First-principles data

Sc$_{3}$AlIn$_{2}$N$_{6}$ [P31m, No. 157] (using the Ga$_{3}$AlIn$_{2}$N$_{6}$ cell parameters) was studied in r2SCAN, where its minimum optical phonon frequency ω$_{min}$ at the Γ point (imaginary modes negative) equals 113.7 1/cm, its mean high-frequency relative permittivity equals 5.796, its zero-frequency electronic refractive index (directional average) equals 2.408 and its Δn (n$_{e}$ − n$_{o}$) equals 0.028.
Within SCAN, HfSnO$_{4}$ [Cmmm, No. 65] is found to have a minimum optical phonon frequency ω$_{min}$ at the Γ point (imaginary modes negative) of 115.5 1/cm.
BAs [P6$_{3}$/mmc, No. 194] ((0001) biaxial strain, ε = -3%) was studied in LDA, where its minimum optical phonon frequency ω$_{min}$ at the Γ point (imaginary modes negative) equals 22.32 1/cm.
hexagonal close-packed La was studied in AM05, where its minimum optical phonon frequency ω$_{min}$ at the Γ point (imaginary modes negative) equals 34.06 1/cm.
CoNi$_{2}$Ru [Cmmm, No. 65] was studied in MACE-MPA-0 (machine-learned potential), where its minimum optical phonon frequency ω$_{min}$ at the Γ point (imaginary modes negative) equals 100.5 1/cm.
Within GFN1-xTB (tight binding), GeBi$_{2}$Te$_{4}$ [R$\bar{3}$m, No. 166] is found to have a minimum optical phonon frequency ω$_{min}$ at the Γ point (imaginary modes negative) of -149.2 1/cm.
A-type La$_{2}$O$_{3}$ was studied in r2SCAN+D4, where its minimum optical phonon frequency ω$_{min}$ at the Γ point (imaginary modes negative) equals 103.6 1/cm, its mean high-frequency relative permittivity equals 4.462, its zero-frequency electronic refractive index (directional average) equals 2.112 and its Δn (n$_{e}$ − n$_{o}$) equals -0.026. When it is measured, the electronic permittivity is 4 (from refractive index squared) and the refractive index is 2.03 (at 589 nm).
tetragonal BaTiO$_{3}$ (+2.4% biaxial (100) strain at constant perpendicular cell length) was studied in PET-OMAD-S (machine-learned potential), where its minimum optical phonon frequency ω$_{min}$ at the Γ point (imaginary modes negative) equals -223.7 1/cm.
Within PBEsol, CdLiBi [P4/nmm, No. 129] is found to have a minimum optical phonon frequency ω$_{min}$ at the Γ point (imaginary modes negative) of 35.19 1/cm.
cubic Ag$_{2}$O was studied in PBE, where its minimum optical phonon frequency ω$_{min}$ at the Γ point (imaginary modes negative) equals 44.65 1/cm.
Within MACE-MPA-0 (machine-learned potential), IrNi$_{3}$Ge$_{2}$Si$_{2}$ [Pm, No. 6] is found to have a minimum optical phonon frequency ω$_{min}$ at the Γ point (imaginary modes negative) of 98.89 1/cm.
Within PBEsol, BiCuCoSn [P3m1, No. 156] is found to have a minimum optical phonon frequency ω$_{min}$ at the Γ point (imaginary modes negative) of 114.5 1/cm.